Computed values

With r²SCAN, we obtain for fcc Au Σ7 (321)[1̄11] symmetrical tilt boundary containing Pb (substitutional at the most compressed Au site, one solute per 0.95 nm²) (remark: this method missed its lab check) a segregation energy from a substitutional site in bulk Au (negative if bound) of -0.07 eV.